Computed values

Calculations on the (010) surface of Nb3Ru (space group Immm) (9.0 Å film) with GGA-PBEsol yield a vacuum work function of 4.52 eV.